According to PBE0-D3(BJ)/SMD//B3LYP-D4, the aqueous hydrolysis of the Si–N bond in the silicon nitride cluster model Si(NHSiH3)2F–NHSiH3, assisted by acetic acid (1 M etchant, 3 more waters treated explicitly, associative channel) (remark: this method missed its lab check; ωB97M-V's Si-N barriers are far below those from measured etch rates) has a Δ‡G at 25 °C (greatest increase from the reactants or any preceding local minimum) of 46.3 kJ mol⁻¹ and a log10 of the pseudo-first-order Eyring rate constant per bond in s⁻¹ at 25 °C and 1 mol/L etchant of 4.7.
According to ωB97M-V/C-PCM//B3LYP-D4, the Si(OSiH3)2(SiH3)-H + H2O2 + HF reaction in water oxidizing the Si-H bond (cluster model of silicon's native oxide) (3 explicit H2O added, c(etchant) = 1 mol/L, etchant parts already associated, alternative path other than the lowest, one-step oxidation) (remark: this method missed its lab check; probably too high, as this functional overestimates saddles with a long O-O bond) has a Δ‡G at 25 °C (greatest increase from the reactants or any preceding local minimum) of 156.0 kJ mol⁻¹.
At the ωB97M-V/SMD//B3LYP-D4 level, the aqueous reaction Si(OH)F2-NHSiH3 + HF + H3PO4 (Si–N cleavage, silicon nitride cluster model) (3 extra explicit H2O, [preassociated etchant] = 1 M, associative mechanism) (remark: this method missed its lab check; ωB97M-V's Si-N barriers are far below those from measured etch rates) shows a Δ‡G at 25 °C (greatest increase from the reactants or any preceding local minimum) of 39.8 kJ mol⁻¹ and a common logarithm of the transition-state theory (TST) rate per bond per second with 1 molar pre-associated etchant at 25 °C of 5.8.
At the LC-ωPBE-D3(BJ)/SMD//B3LYP-D4 level, the aqueous cleavage of the Hf-O bond of Hf(OH)3-OY(OH)2(H2O) (a cluster model of doped or mixed HfO2) by F⁻ (3 further explicit waters, etchant at 1 mol/L, a path on which the metal first binds the new group) (remark: this method missed its lab check; the metal has fewer neighbors than in many solids, so may react far more easily than its film; the metal may hold too few waters; ωB97M-V's barriers on metals are below measured ones; forms with a further bridge, which can be much lower, were left out) shows a Δ‡G at 25 °C (greatest increase from the reactants or any preceding local minimum) of 50.4 kJ mol⁻¹ and a log10 of the pseudo-first-order Eyring rate constant per bond in s⁻¹ at 25 °C and 1 mol/L etchant of 4.0.
According to LC-ωPBE-D3(BJ)/SMD//B3LYP-D4, hydrolysis of the silicon-oxygen (Si-O) bond of the SiO2 model cluster Si(OSiH3)2F-OSiH3 in water, promoted by ethanoic acid (1 M etchant, 3 more waters treated explicitly, associative channel, distinct from the lowest-lying path found) (remark: this method missed its lab check) has a Δ‡G at 25 °C (greatest increase from the reactants or any preceding local minimum) of 59.3 kJ mol⁻¹.
At the DLPNO-CCSD(T)/CBS//B3LYP-D4 plus ωB97M-V/SMD solvation level, the aqueous cleavage of the Si-O bond of Si(CH3)F2-OSiH3 (a cluster model of a low-k organosilicate) by HF2⁻ (3 further explicit waters, etchant at 1 mol/L, associative path) (remark: this method missed its lab check; the vibrations don't confirm a saddle) shows a Δ‡G at 25 °C (greatest increase from the reactants or any preceding local minimum) of 53.5 kJ mol⁻¹ and a log10 of the pseudo-first-order Eyring rate constant per bond in s⁻¹ at 25 °C and 1 mol/L etchant of 3.4.
According to DLPNO-CCSD(T)/CBS//B3LYP-D4 plus ωB97M-V/SMD solvation, the aqueous-phase attack of the HF2⁻ ion that cleaves the Si–N bond of SiF3-N(SiH3)2 (a cluster representing silicon nitride) (1 M etchant, 2 more waters treated explicitly, associative channel, distinct from the lowest-lying path found) (remark: this method missed its lab check; ωB97M-V's Si-N barriers are far below those from measured etch rates) has a Δ‡G at 25 °C (greatest increase from the reactants or any preceding local minimum) of 52.6 kJ mol⁻¹.
At the LC-ωPBE-D3(BJ)/SMD//B3LYP-D4 level, acidic Ti–O hydrolysis (cluster: Ti(OH)3-OTi(OH)3, model for: TiO2, etchant: aq. H3O⁺) (+1 explicit H2O, [etchant] = 1 M, hydrolytic route) (remark: this method missed its lab check; the metal has fewer neighbors than in many solids, so may react far more easily than its film; the metal may hold too few waters; with so few waters the barrier may be far off; ωB97M-V's barriers on metals are below measured ones; forms with a further bridge, which can be much lower, were left out) shows a Δ‡G at 25 °C (greatest increase from the reactants or any preceding local minimum) of 44.6 kJ mol⁻¹ and a log10 of the pseudo-first-order Eyring rate constant per bond in s⁻¹ at 25 °C and 1 mol/L etchant of 5.0.
According to ωB97M-V/SMD//B3LYP-D4, the Ge(GeH3)(OH)2-GeH3 + Br2 reaction in water (Ge–Ge bond oxidation, Ge cluster model) (single-step oxidation in 1 M etchant, 3 extra water molecules treated explicitly) (remark: this method missed its lab check; ωB97M-V's barriers for Ge and SiGe are far above those from measured etch rates) has a Δ‡G at 25 °C (greatest increase from the reactants or any preceding local minimum) of 84.1 kJ mol⁻¹, a log10 of the pseudo-first-order Eyring rate constant per bond in s⁻¹ at 25 °C and 1 mol/L etchant of -1.9 and a log_10 of the second-order transition-state theory rate constant per bond in M⁻¹ s⁻¹ (25 °C, dilute limit) of -1.9.
At the ωB97M-V/SMD//B3LYP-D4 level, the reaction GeH2(GeH3)-GeH3 + H2O (Ge-Ge cleavage, aqueous, Ge cluster model) (direct mechanism in pure water, no adduct, 2 extra explicit H2O, alternative to the lowest-energy path found) (remark: this method missed its lab check; rough, as a constrained structure stands in for a saddle; ωB97M-V's barriers for Ge and SiGe are far above those from measured etch rates) shows a Δ‡G at 25 °C (greatest increase from the reactants or any preceding local minimum) of 177.2 kJ mol⁻¹.
According to ωB97M-V/C-PCM//B3LYP-D4, OH⁻-induced splitting of In(OH)2(H2O)-PH2 (InP model cluster) at its In–P bond under aqueous conditions (1 further explicit water, etchant at 1 mol/L, an alternative to the lowest path found, hydrolysis) (remark: this method missed its lab check; the vibrations don't confirm a saddle; the metal has fewer neighbors than in many solids, so may react far more easily than its film; the metal may hold too few waters; with so few waters the barrier may be far off; ωB97M-V's barriers on metals are below measured ones) has a Δ‡G at 25 °C (greatest increase from the reactants or any preceding local minimum) of 133.7 kJ mol⁻¹.
At the r²SCAN-D4/SMD//B3LYP-D4 level, Si–N bond cleavage by F⁻ in the silicon nitride cluster model Si(OH)3-NHSiH3 in aqueous solution (1 M etchant, 4 more waters treated explicitly, associative channel) (remark: this method missed its lab check; ωB97M-V's Si-N barriers are far below those from measured etch rates) shows a Δ‡G at 25 °C (greatest increase from the reactants or any preceding local minimum) of 42.3 kJ mol⁻¹ and a log10 of the pseudo-first-order Eyring rate constant per bond in s⁻¹ at 25 °C and 1 mol/L etchant of 5.4.
At the PBE0-D3(BJ)/SMD//B3LYP-D4 level, the aqueous PAA + HF oxidation of the Ge–Si bond of Ge(OH)3–SiH3, a SiGe cluster model (1 mol dm⁻³ preassociated etchant, 3 further water molecules treated explicitly, oxidation in more than one elementary step) (remark: this method missed its lab check; ωB97M-V's barriers for Ge and SiGe are far above those from measured etch rates) shows a Gibbs free energy barrier at 25 °C (largest rise from the reactants or any preceding minimum, including off-path minima) of 63.0 kJ mol⁻¹ and a common logarithm of the transition-state theory (TST) rate per bond per second with 1 molar pre-associated etchant at 25 °C of 1.8.
According to ωB97M-V/C-PCM//B3LYP-D4, the oxidation of the Si–Ge bond in the SiGe cluster model Si(GeH3)(OH)2-GeH3 by HO2⁻ in water (6 additional explicit water molecules, 1 M etchant, stepwise oxidation) (remark: this method missed its lab check; ωB97M-V's barriers for Ge and SiGe are far above those from measured etch rates) has a Δ‡G at 25 °C (greatest increase from the reactants or any preceding local minimum) of 30.1 kJ mol⁻¹ and a log10 of the pseudo-first-order Eyring rate constant per bond in s⁻¹ at 25 °C and 1 mol/L etchant of 7.5.
At the LC-ωPBE-D3(BJ)/SMD//B3LYP-D4 level, In-N bond breaking by H3PO4(aq) in InN modeled as an InCl2(H2O)-NHIn(OH)2(H2O) cluster (extra explicit waters: 3, etchant: 1 M, path: new group binds to the metal first) (remark: this method missed its lab check; the metal has fewer neighbors than in many solids, so may react far more easily than its film; the metal may hold too few waters; ωB97M-V's barriers on metals are below measured ones; forms with a further bridge, which can be much lower, were left out) shows a Δ‡G at 25 °C (greatest increase from the reactants or any preceding local minimum) of 72.3 kJ mol⁻¹ and a log10 of the pseudo-first-order Eyring rate constant per bond in s⁻¹ at 25 °C and 1 mol/L etchant of 0.1.
At the PBE0-D3(BJ)/SMD//B3LYP-D4 level, the H3PO4-assisted hydrolysis of the Si–H bond in Si(OH)3-H in aqueous solution (1 M etchant, 3 more waters treated explicitly, associative channel) (remark: this method missed its lab check) shows a Δ‡G at 25 °C (greatest increase from the reactants or any preceding local minimum) of 93.0 kJ mol⁻¹ and a log10 of the pseudo-first-order Eyring rate constant per bond in s⁻¹ at 25 °C and 1 mol/L etchant of -3.5.
According to LC-ωPBE-D3(BJ)/SMD//B3LYP-D4, the aqueous reaction Si(OH)F2-NHSiH3 + HF + HCl (Si–N cleavage, silicon nitride cluster model) (3 extra explicit H2O, [preassociated etchant] = 1 M, associative mechanism) (remark: this method missed its lab check; ωB97M-V's Si-N barriers are far below those from measured etch rates) has a Δ‡G at 25 °C (greatest increase from the reactants or any preceding local minimum) of 46.3 kJ mol⁻¹ and a common logarithm of the transition-state theory (TST) rate per bond per second with 1 molar pre-associated etchant at 25 °C of 4.7.
At the ωB97M-V/C-PCM//B3LYP-D4 level, Si–C bond cleavage by aqueous HF2⁻ in the low-k organosilicate cluster model Si(OH)3-CH3 (2 added explicit waters, c(etchant) = 1 mol/L, direct no-adduct path instead of the lowest path located) (remark: this method missed its lab check) shows a Δ‡G at 25 °C (greatest increase from the reactants or any preceding local minimum) of 169.0 kJ mol⁻¹.
At the r²SCAN-D4/SMD//B3LYP-D4 level, NH3-promoted Si–N hydrolysis of the silicon nitride model cluster Si(NH2)2(OH)-N(SiH3)2 in water (1 M etchant, 3 more waters treated explicitly, associative channel, distinct from the lowest-lying path found) (remark: this method missed its lab check; ωB97M-V's Si-N barriers are far below those from measured etch rates) shows a Δ‡G at 25 °C (greatest increase from the reactants or any preceding local minimum) of 80.2 kJ mol⁻¹.
At the ωB97M-V/SMD//B3LYP-D4 level, the aqueous reaction of water with the Y2O3 model cluster YCl2(H2O)-OY(OH)2(H2O) that breaks the Y–O bond (neat H₂O, hydrolytic route, 3 added explicit H₂O) (remark: this method missed its lab check; the metal has fewer neighbors than in many solids, so may react far more easily than its film; the metal may hold too few waters; ωB97M-V's barriers on metals are below measured ones; forms with a further bridge, which can be much lower, were left out) shows a Δ‡G at 25 °C (greatest increase from the reactants or any preceding local minimum) of 58.3 kJ mol⁻¹ and a log10 of the pseudo-first-order Eyring rate constant per bond in s⁻¹ at 25 °C in pure water of 2.6.
At the ωB97M-V/SMD//B3LYP-D4 level, Si–Si bond cleavage in the silicon cluster model SiF3-SiH3 by HF2⁻ in the presence of NH4⁺ in aqueous solution (3 extra explicit H2O, [preassociated etchant] = 1 M, associative mechanism) (remark: this method missed its lab check) shows a Δ‡G at 25 °C (greatest increase from the reactants or any preceding local minimum) of 58.0 kJ mol⁻¹ and a common logarithm of the transition-state theory (TST) rate per bond per second with 1 molar pre-associated etchant at 25 °C of 2.6.
According to DLPNO-CCSD(T)/CBS//B3LYP-D4 plus ωB97M-V/SMD solvation, the aqueous cleavage of the Si-H bond of SiH2(SiH3)-H (a cluster model of silicon) by water (helped by NH3) (3 further explicit waters, etchant at 1 mol/L, associative path) (remark: this method missed its lab check) has a Δ‡G at 25 °C (greatest increase from the reactants or any preceding local minimum) of 104.1 kJ mol⁻¹ and a log10 of the pseudo-first-order Eyring rate constant per bond in s⁻¹ at 25 °C and 1 mol/L etchant of -5.4.
At the ωB97M-V/SMD//B3LYP-D4 level, H3PO4-promoted Si–N hydrolysis of the silicon nitride model cluster Si(NH2)3-NH2 in water (1 M etchant, 3 more waters treated explicitly, associative channel) (remark: this method missed its lab check; ωB97M-V's Si-N barriers are far below those from measured etch rates) shows a Δ‡G at 25 °C (greatest increase from the reactants or any preceding local minimum) of 38.7 kJ mol⁻¹ and a log10 of the pseudo-first-order Eyring rate constant per bond in s⁻¹ at 25 °C and 1 mol/L etchant of 6.0.
According to PBE0-D3(BJ)/SMD//B3LYP-D4, the aqueous reaction of water with the Sc2O3 model cluster Sc(OH)F(H2O)-OSc(OH)2(H2O) that breaks the Sc–O bond (neat H₂O, hydrolytic route, 3 added explicit H₂O) (remark: this method missed its lab check; the metal has fewer neighbors than in many solids, so may react far more easily than its film; the metal may hold too few waters; ωB97M-V's barriers on metals are below measured ones; forms with a further bridge, which can be much lower, were left out) has a Δ‡G at 25 °C (greatest increase from the reactants or any preceding local minimum) of 32.8 kJ mol⁻¹ and a log10 of the pseudo-first-order Eyring rate constant per bond in s⁻¹ at 25 °C in pure water of 7.0.
At the ωB97M-V/SMD//B3LYP-D4 level, the aqueous cleavage of the Ge-Si bond of GeH2-Si on an edge of a ten-atom cage cut from silicon and capped with H, as on a (100) face, with Si elsewhere (a cluster model of SiGe) by HF2⁻ (extra explicit H2O: 3, etchant: 1 mol/L, pathway: direct, no adduct) (remark: this method missed its lab check; ωB97M-V's barriers for Ge and SiGe are far above those from measured etch rates) shows a Δ‡G at 25 °C (greatest increase from the reactants or any preceding local minimum) of 155.5 kJ mol⁻¹, a log10 of the pseudo-first-order Eyring rate constant per bond in s⁻¹ at 25 °C and 1 mol/L etchant of -14.4 and a log_10 of the second-order transition-state theory rate constant per bond in M⁻¹ s⁻¹ (25 °C, dilute limit) of -14.4.
According to ωB97M-V/SMD//B3LYP-D4, neutral hydrolysis in water of the Si–C linkage in Si(OH)3–C6H5 (cluster model of a low-k film as made or after plasma exposure) (direct mechanism in pure water, no adduct, 3 extra explicit H2O, alternative to the lowest-energy path found) (remark: this method missed its lab check) has a Δ‡G at 25 °C (greatest increase from the reactants or any preceding local minimum) of 168.5 kJ mol⁻¹.
According to LC-ωPBE-D3(BJ)/SMD//B3LYP-D4, the aqueous cleavage of the Si-Si bond of SiF2-Si on an edge of a ten-atom cage cut from silicon and capped with H, as on a (100) face (a cluster model of silicon) by F⁻ with NH4⁺ (3 further explicit waters, etchant at 1 mol/L, its parts already together, associative path) (remark: this method missed its lab check) has a Δ‡G at 25 °C (greatest increase from the reactants or any preceding local minimum) of 71.9 kJ mol⁻¹ and a common logarithm of the transition-state theory (TST) rate per bond per second with 1 molar pre-associated etchant at 25 °C of 0.2.
At the LC-ωPBE-D3(BJ)/SMD//B3LYP-D4 level, the aqueous cleavage of the Ge-O bond of Ge(OH)-OGeOH (a cluster model of GeO) by OH⁻ (3 further explicit waters, etchant at 1 mol/L, an alternative to the lowest path found, associative path) (remark: this method missed its lab check; rough, as a constrained structure stands in for a saddle) shows a Δ‡G at 25 °C (greatest increase from the reactants or any preceding local minimum) of 81.5 kJ mol⁻¹.
At the ωB97M-V/SMD//B3LYP-D4 level, the aqueous cleavage of the Si-O bond of Si(OSi(OH)3)F2-OSi(OH)3 (a cluster model of SiO2) by HF2⁻ (1 M etchant, 3 more waters treated explicitly, associative channel, distinct from the lowest-lying path found) (remark: this method missed its lab check; rough, as a constrained structure stands in for a saddle) shows a Δ‡G at 25 °C (greatest increase from the reactants or any preceding local minimum) of 29.1 kJ mol⁻¹.
According to PBE0-D3(BJ)/SMD//B3LYP-D4, the aqueous cleavage of the Si-O bond of SiH(OSiH3)2-OSiH3 (a cluster model of hydrogen silsesquioxane) by HF2⁻ (3 further explicit waters, etchant at 1 mol/L, a second alternative to the lowest path found, associative path) (remark: this method missed its lab check; rough, as a constrained structure stands in for a saddle) has a Δ‡G at 25 °C (greatest increase from the reactants or any preceding local minimum) of 62.2 kJ mol⁻¹.
According to PBE0-D3(BJ)/SMD//B3LYP-D4, the silicon nitride wet-etch step in which aqueous F⁻ with NH4⁺ breaks the Si-N bond of the model cluster Si(OH)F2-NHSiH3 (3 extra explicit H2O, [preassociated etchant] = 1 M, associative mechanism) (remark: this method missed its lab check; ωB97M-V's Si-N barriers are far below those from measured etch rates) has a Δ‡G at 25 °C (greatest increase from the reactants or any preceding local minimum) of 39.0 kJ mol⁻¹ and a common logarithm of the transition-state theory (TST) rate per bond per second with 1 molar pre-associated etchant at 25 °C of 6.0.
According to ωB97M-V/C-PCM//B3LYP-D4, Si–O bond cleavage in Si(OH)3-OSi(OH)2F (a cluster model of SiO2) by HF together with H3O⁺ in aqueous solution (associative alternative to the most favorable pathway found, 1 M etchant as a preformed complex, 3 added explicit waters) (remark: this method missed its lab check) has a Δ‡G at 25 °C (greatest increase from the reactants or any preceding local minimum) of 62.7 kJ mol⁻¹.